Simulation summary

r²SCAN+rVV10 predicts that the reaction C-C + HBr → C-Br + H-C of one molecule with one C-C bond in C96H54 model of a-C:H at 36 at% H (at one 1.58 Å bond picked as typical, with the attacked C bonded to 2 H and 2 C, and the leaving C to 1 H and 3 C at angles of 101°, 106° and 113° to the bond, before the molecule comes) (remark: the glass is a bond-switching model) has a Bader charge on the attacked C atom of 0.02 e and a Bader charge on the leaving C atom of 0.05 e.